Simulation summary

When Ba2SrNb3O9 [Cmmm, no. 65] is calculated with SevenNet-l3i5 (machine-learned potential), the bulk modulus is 168 GPa.

When wurtzite silicon carbide is calculated with DFT-PBEsol, the bulk modulus is 223 GPa. In experiments on SiC (phase not stated), the bulk modulus is 217 GPa (ceramic, hot-pressed).

When NbZn2Al [P4/mmm, no. 123] is calculated with DFT-PBEsol, the bulk modulus is 139 GPa.

When MgPd5Ga2 [I4/mmm] is calculated with DFT-PBEsol, the bulk modulus is 155 GPa.

We ran r²SCAN+D3(BJ) on HfTiSe2Te2 [Cm] and found that its bulk modulus is 30 GPa.

We ran PET-OMat-S (machine-learned potential) on Cu5Co3Ni6 [Cm, no. 8] and found that its bulk modulus is 179 GPa.

We ran DFT-r2SCAN on Ca4HgPb2 [R-3m] and found that its bulk modulus is 34 GPa.

When TaW2N3 [R32, no. 155] (on the lattice of TaV2N3) is calculated with PET-MAD-S 1.6 (machine-learned potential), the bulk modulus is 537 GPa.

When Ca4PS2Cl [I4/mmm, no. 139] is calculated with DFT-PBEsol, the bulk modulus is 53 GPa.

When Pt7Al3 [C2/m, no. 12] is calculated with EAM (force field), the bulk modulus is 234 GPa.

When strontium thioaluminate [I422, no. 97] is calculated with DFT-PBEsol, the bulk modulus is 40 GPa.

We ran DFT-PBEsol on Sc3Rh2Ag3 [P-62m] (on the lattice of Sc3Co2Ag3) and found that its bulk modulus is 149 GPa.

We ran BLYP on CdHfPd2 [Fm-3m, no. 225] and found that its bulk modulus is 125 GPa.

When IrSb [P63mc] is calculated with PET-MAD-S 1.6 (machine-learned potential), the bulk modulus is 91 GPa.

When Sc2Cu9Ga [P4/mmm, no. 123] (on the lattice of Sc2Co9Ga) is calculated with DFT-PBEsol, the bulk modulus is 207 GPa.

When Hf4Ni3Zn [P4/mmm, no. 123] is calculated with DFT-r2SCAN, the bulk modulus is 150 GPa.

When neptunium monophosphide [P63/mmc, no. 194] is calculated with DFT-PBEsol, the bulk modulus is 87 GPa.

We ran SevenNet-l3i5 (machine-learned potential) on La2PtBi2 [P63/mmc] and found that its bulk modulus is 66 GPa.

We ran DFT-r2SCAN on Cr2Ni2AgAu3 [Fmmm, no. 69] (on the lattice of Cr2Pd2AgAu3) and found that its bulk modulus is 91 GPa.

When ordered LiIn0.5Ga0.5SeTe [C2, no. 5] is calculated with SevenNet-l3i5 (machine-learned potential), the bulk modulus is 28 GPa.

When Cd2Zn5S7 [R3m, no. 160] is calculated with PET-OMat-S (machine-learned potential), the bulk modulus is 62 GPa.

We ran DFT-r2SCAN on Bi2YS4Cl [C2/m, no. 12] (on the lattice of Bi2InS4Cl) and found that its bulk modulus is 31 GPa.

When Ir7Ni2 [P-31m, no. 162] (on the lattice of Co7Ni2) is calculated with DFT-PBEsol, the bulk modulus is 1040 GPa.

When Rb2PdF3Cl [Amm2] (on the lattice of K2PdF3Cl) is calculated with DFT-PBEsol, the bulk modulus is 36 GPa.